Simulation summary

crystal	space group	theory	remark	highest magnetic moment on any atom [μ_B]	saturation magnetisation μ_0M_s [T]	abs((N_↑ − N_↓)/(N_↑ + N_↓)) at E$_{F}$ [%]	energy advantage of parallel spin alignment over the best alternative arrangement [meV per magnetic atom]
barium iridium oxide Ba$_{4}$Ir$_{3}$O$_{10}$	Cmce	r²SCAN	the magnetic order is undecided	0.21	0.05	97	0.0